CsLiThO3 [Cmcm] by r2SCAN -> distance to the next valence band 0.19 eV
Ti6ZnIn [#200] by r2SCAN -> electrons per atom (filled shells, Ti 3d) 3.0, band centre from the Fermi level (filled shells, Ti 3d) -1.19 eV, electrons per atom (filled shells, Zn 3d) 9.9, band centre from the Fermi level (filled shells, Zn 3d) -7.04 eV, electrons per atom (filled shells, In 5s) 1.2, band centre from the Fermi level (filled shells, In 5s) -6.59 eV